Simulation summary

α-AlF3(01-12) with one extra AlF3 formula unit, added Al atom (originally bonded to 5 F) carrying 1 N2H4, 1.92 nm² supercell by r2SCAN+rVV10 (remark: a state may be metastable) => Bader charge of the Al atom 2.62 e, total Bader charge of the ligands 0.06 e, outward displacement of the Al atom 0.07 Å, length of the Al atom's shortest bond to the surface 1.76 Å, number of the Al atom's remaining bonds to the surface 3